With DFT (r2SCAN), we obtain for arsenic at the tellurium position (As_{Te}) (site 1 of 2) in Pb5S2Te3 (No. 12) (1 in 9) a substitution energy of 1.43 eV.
With DFT-PBEsol, we obtain for lead at the silicon position (Pb_{Si}) (site 2 of 2) in SiO2 (No. 2) (1 in 12) (remark: doubtful: two programs disagree under PBEsol) a substitution energy of 7.63 eV.
Calculations on Se substituting for Te (6-fold site) in a sheet of As4S3Te3 (1 in 6) with r2SCAN+D3(BJ) (remark: doubtful: it includes the strain energy of another functional's geometry) yield a substitution energy of -0.40 eV.
Calculations on Ni substituting for Ag in φ-AgIn2 (I4/mcm) (1 in 8) with DFT (r2SCAN) yield a substitution energy of -0.14 eV.
Calculations on iodine at the sulfur position (I_{S}) (site 1 of 5) in ZrSn3S5Te3 (No. 156) (1 in 15) with HSE06+D3(BJ) yield a substitution energy of 0.07 eV.
Calculations on cadmium at the aluminum position (Cd_{Al}) in Mg2AgAlTe4 (No. 121) (1 in 5) with SCAN+rVV10 (remark: doubtful: it includes the strain energy of another functional's geometry) yield a substitution energy of 1.31 eV.
With r2SCAN+rVV10, we obtain for V substituting for Zn in spinel ZnGa2O4 (Fd-3m) (1 in 4) (remark: doubtful: the run may have ended in a false, metastable or unconverged electronic or spin state) a substitution energy of 0.56 eV.
With DFT (r2SCAN), we obtain for gallium at the cobalt position (Ga_{Co}) in CoPdGe4 (No. 166) (1 in 4) a substitution energy of 1.28 eV.
With DFT-PBEsol, we obtain for manganese at the chromium position (Mn_{Cr}) in Hf2CrN3 (No. 164) (1 in 8) a substitution energy of 0.58 eV.
With DFT-PBEsol, we obtain for antimony at the indium position (Sb_{In}) in zincblende InAs (No. 216) (1 in 16) (remark: doubtful) a substitution energy of 1.64 eV.
With DFT-PBEsol, we obtain for Sn substituting for Al (site 1 of 3) in In3Ga2Al3As8 (Cm) (1 in 9) (remark: doubtful) a substitution energy of 1.25 eV.
Calculations on lead at the indium position (Pb_{In}) in Li2InAlSe4 (No. 121) (1 in 4) with hybrid DFT (HSE06) (remark: doubtful: it includes the strain energy of another functional's geometry) yield a substitution energy of 1.48 eV.
Calculations on Cl substituting for Te (site 3 of 3) in Mo4S2Se3Te3 (P1) (1 in 6) with PET-OMat-S+D3(BJ) (machine-learned potential) yield a substitution energy of -0.45 eV.
With DFT (r2SCAN), we obtain for chlorine at the sulfur position (Cl_{S}) (next to 3 Cu and 1 Ge) in Cu2GeS3 (No. 44) (1 in 15) a substitution energy of 0.45 eV.
Calculations on nickel at the platinum position (Ni_{Pt}) (13-fold site) in Mg5Pt6Al (No. 71) (1 in 12) with DFT (LDA) (remark: doubtful: it includes the strain energy of another functional's geometry) yield a substitution energy of 1.32 eV.
With DFT-PBEsol, we obtain for antimony at the tellurium position (Sb_{Te}) (4-fold site) in Sc4GeTe4 (No. 12) (1 in 24) a substitution energy of 1.55 eV.
With DFT-PBEsol, we obtain for zirconium at the yttrium position (Zr_{Y}) in Y3Al5O12 garnet (1 in 12) a substitution energy of 2.20 eV.
Calculations on ruthenium at the iridium position (Ru_{Ir}) (site 1 of 2) in Ti2MnIr2NiAl2 (No. 115) (1 in 8) with optB88-vdW (remark: doubtful: it includes the strain energy of another functional's geometry) yield a substitution energy of 0.73 eV.
With DFT (LDA), we obtain for mercury at the cadmium position (Hg_{Cd}) (site 3 of 4) in MgCd4Zn3S8 (No. 6) (1 in 8) (remark: doubtful: it includes the strain energy of another functional's geometry) a substitution energy of 0.82 eV.
Calculations on oxygen at the boron position (O_{B}) in NbB2 (No. 164) (1 in 36) with MACE-MPA-0 (machine-learned potential) yield a substitution energy of 1.48 eV.
With mBEEF, we obtain for antimony at the silicon position (Sb_{Si}) in Mg2YSi2 (No. 10) (1 in 12) (remark: doubtful: it includes the strain energy of another functional's geometry) a substitution energy of 0.35 eV.
With r2SCAN+rVV10, we obtain for bismuth at the tellurium position (Bi_{Te}) (next to 3 Ge and 3 Sb) in GeSb2Se2Te2 (No. 8) (1 in 12) a substitution energy of 0.65 eV.
Calculations on nitrogen at the oxygen position (N_{O}) in ScGeO (No. 129) (1 in 8) with OFR2 (remark: doubtful: it includes the strain energy of another functional's geometry) yield a substitution energy of 3.51 eV.
Calculations on palladium at the gold position (Pd_{Au}) in La3Au2Ag3 (No. 157) (1 in 6) with r2SCAN+SOC (remark: doubtful: it includes the strain energy of another functional's geometry) yield a substitution energy of 0.06 eV.